Calculations on GaScIn2O6 in R3 with optB88-vdW yield a volume of 12.1 Å³/atom.
Calculations on SiGe₃C₄ in #215 with GFN1-xTB (tight binding) yield a volume of 12.1 Å³/atom.